{"formula": "HCl adsorbed on the clean Ta(110) surface", "case": "undissociated, 0.81 molecules/nm²", "xc": "r2SCAN+rVV10", "remark": "at best metastable, as a reacted form is lower in r2SCAN+rVV10", "d_min(Cl_ads-Ta_surf) [Å]": 2.72, "largest change in Cl–H bond distance upon adsorption [Å]": 0.016}
{"formula": "gaseous Ni(O)H", "case": "name: hydridooxonickel", "xc": "ωB97X-D3(BJ)", "remark": "a ground state's spin is unsure", "ZPE [eV]": 0.172}
{"formula": "melt-quenched amorphous InGaZnO4 (quench rate 3 K/ps)", "case": "In atom (bonded to 6 O; 3.56 Å from the defect) at an O vacancy holding one H (charge +1; as H on metal; the missing O was bonded to 1 In, 1 Ga and 2 Zn; nearest metals Ga at 1.9 Å, Zn at 2.1 Å, Zn at 2.5 Å, In at 2.6 Å and Ga at 3.5 Å)", "xc": "LAK on r2SCAN geometries", "remark": "such values missed their lab check, which had only other elements; a learned potential made the glass", "indium-115 quadrupolar coupling C_Q [MHz]": 94}
{"formula": "Cu on Al(110) in pseudomorphic registry", "case": "2 ML film", "xc": "r2SCAN+rVV10", "remark": "two layers have merged into one denser, buckled layer", "workfunction [eV]": 4.62, "minimum interatomic distance between the first monolayer and substrate Al [Å]": 2.48, "Bader partial charge per atom in the first layer [e]": -0.40, "abs(μ_spin) per atom (Hirshfeld, top layer) [μ_B]": 0.00, "top-layer d-band centroid relative to the Fermi energy [eV]": -2.85}
{"formula": "SiO2 on Si0.75Ge0.25(110) strained to Si", "case": "Si dangling bond (backed by three Si, a centre of the Pb family) near the interface, 0.9 Å into the Si0.75Ge0.25 from interface 1, total charge 0, reaction: Si• + H2 → Si-H + H", "xc": "HISS", "remark": "one path at one site in one model; the released atom ends up bonded, not free; the products have a lower arrangement; the same calculation in HSE06 missed its lab check", "activation energy for the reverse reaction, Ea,r [eV]": 0.92}
{"formula": "reaction CH3C(CH2)CH3* → CH3C(CH2)CH2* + H* on Al-terminated RuAl(100) precovered with 1.9 tmm per nm²", "case": "1.07 nm² cell, tmm: trimethylenemethane", "xc": "harmonic transition-state theory on rev-vdW-DF2", "remark": "this method missed its lab check on clean surfaces' barriers", "log10 of the forward rate constant in s⁻¹ at 200 °C": 3.5, "log10 of the forward rate constant in s⁻¹ at 300 °C": 5.2, "log10 of the forward rate constant in s⁻¹ at 400 °C": 6.3, "lg(k_rev/s⁻¹) at 300 °C, site-normalised, unit coverages": 1.3}
{"formula": "isolated Bi atom on a suspended pristine 1T-PtSe2 monolayer", "xc": "rev-vdW-DF2 on r2SCAN+rVV10 geometries", "remark": "the same calculation in r2SCAN+rVV10 missed its lab check; may not be converged", "E_ads at the most favorable site, referenced to the isolated atom, positive for binding [eV]": 1.09, "ETS − E_free atom for penetration through the sheet [eV]": 1.34}
{"formula": "clean p(2×2)-reconstructed Ge(100) surface with asymmetric dimers", "case": "SiH3Cl adsorbed, simulation cell cross-section 1.28 nm²", "xc": "HSE06-D3(BJ)//r2SCAN+rVV10", "remark": "not checked against measurements", "molecular adsorption energy (negative if bound) [eV]": -0.57}